Computed values

amorphous Ga-Zn mixed oxide with a molar Ga-to-Zn ratio of 1:1, Zn atom (bonded to 4 O; 3.61 Å from the defect) at an O vacancy (charge 0; the missing O was bonded to 3 Ga; nearest metals Ga at 1.5 Å, Ga at 1.9 Å, Ga at 2.1 Å, Zn at 3.2 Å and Zn at 3.6 Å) | LAK on r2SCAN geometries (remark: such values missed their lab check; a learned potential made the glass; includes a lasting rearrangement of the glass; the sign means little, as η is near 1) | ⁶⁷Zn quadrupole coupling C_Q (eQV_zz/h): 9.7 MHz
amorphous In-Zn mixed oxide with a molar In-to-Zn ratio of 1:2, Zn atom (neighbours O at 1.92, 1.94, 2.01 and 2.11 Å; nearest metal Zn at 2.67 Å; 2.46 Å from the defect) at an O vacancy (charge +2; the missing O was bonded to 5 Zn; nearest metals Zn at 2.0 Å, Zn at 2.1 Å, Zn at 2.1 Å, Zn at 2.5 Å and Zn at 2.5 Å) | r²SCAN (remark: such values missed their lab check; a learned potential made the glass; includes a lasting rearrangement of the glass) | ⁶⁷Zn quadrupole coupling C_Q (eQV_zz/h): 21.9 MHz | asymmetry parameter η of the electric field gradient tensor: 0.81